DFT results

O vacancy with added H and OH near the interface of SiO2 on Si(001) (model 3), 0.3 Å from interface 1 on the Si side / r²SCAN (remark: one site in one model; shallow levels aren't counted; a lower structure may be missing) / stable charge state throughout the Si band gap 0.00 e